First-principles data

With LDA, we obtain for K$_2$Sc$_2$Bi$_2$Se (I4/mmm) a density of states within about 0.4 eV of the Fermi level of 0.358 states/eV per atom. Calculations on CaYAuGe (F-43m) with r2SCAN+SOC yield a density of states within about 0.4 eV of the Fermi level of 0.296 states/eV per atom. With HISS, we obtain for a Co dopant on a Pd site ($\mathrm{Co_{Pd}}$) (4-fold site) in Y$_2$Pd$_3$RhGe$_4$ (C222) (1 in 9) a density of states within about 0.4 eV of the Fermi level of 0.341 states/eV per atom. Calculations on a neutral Al vacancy ($\mathrm{V_{Al}}$) (13-fold site) in LaIr$_2$CoAl$_4$ (R$\bar{3}$m) (32-atom cell) with r2SCAN yield a density of states within about 0.4 eV of the Fermi level of 0.491 states/eV per atom. Calculations on Ta2MoWS8 (Pmm2) with HSE06+D3(BJ) yield a density of states within about 0.4 eV of the Fermi level of 0.299 states/eV per atom, a shear modulus (Hill average) of 47.09 GPa, a Young's modulus (Hill average) of 116.1 GPa, a highest zone-centre vibration of the computed cell of 445.1 cm⁻¹, an energy of mixing from TaMoS4 and TaWS4 in the Pmma structure of -0.039 meV/atom and a Poisson's ratio (Hill average) of 0.232. With GAM, we obtain for a P dopant on a C site ($\mathrm{P_{C}}$) (site 1 of 2) in Nb$_4$GaC$_3$ (P6$_3$/mmc) (16.7% P) a density of states within about 0.4 eV of the Fermi level of 0.409 states/eV per atom. With PBEsol, we obtain for SrCa3Pd4Cu2Ge6 (Cm) a density of states within about 0.4 eV of the Fermi level of 0.555 states/eV per atom, a highest zone-centre vibration of the computed cell of 265.5 cm⁻¹ and an energy of mixing from Ca2Pd2CuGe3 and Sr2Pd2CuGe3 in the Amm2 structure of 2.430 meV/atom. With PBEsol, we obtain for an As dopant on a Si site ($\mathrm{As_{Si}}$) (site 2 of 2) in Pt$_4$Ni$_2$GeSi$_2$ (Pm) (1 in 8) a density of states within about 0.4 eV of the Fermi level of 0.230 states/eV per atom. Calculations on a Ti dopant on a Zr site ($\mathrm{Ti_{Zr}}$) (next to 1 B and 5 N) in Zr$_5$BN$_4$ (I4/m) (1 in 15) with r2SCAN+D3(BJ)-ATM yield a density of states within about 0.4 eV of the Fermi level of 0.278 states/eV per atom. Calculations on Cl substituting for S (next to 3 Ti) in TiPtS4 (P-3m1) (1 in 16) with r2SCAN+D3(BJ) yield a density of states within about 0.4 eV of the Fermi level of 0.314 states/eV per atom. With LAK, we obtain for Pd$_5$CdP (P4/mmm) a density of states within about 0.4 eV of the Fermi level of 0.347 states/eV per atom. With HSE06, we obtain for La$_2$YSb$_2$ (P4/mbm) a density of states within about 0.4 eV of the Fermi level of 0.665 states/eV per atom.